Simulation summary

Q: What does MACE-MPA-0 (machine-learned potential) give for tetragonal Ta4NbTe4 (space group I4/m) (remark: doubtful: the cell and its end members may not have kept one structure)?
A: The mixing enthalpy with respect to I4/m Nb5Te4 and I4/m Ta5Te4 is 23.33 meV atom⁻¹.